r²SCAN+rVV10 run on a single Ru adatom on Cu(100) under 3% of biaxial compression finished: distance to the nearest Cu atom (at its lowest site) = 2.45 Å, height above the clean surface's outermost atom (at its lowest site) = 1.72 Å, Bader charge (at its lowest site) = -0.01 e, magnitude of its Hirshfeld spin moment (at its lowest site) = 2.26 μB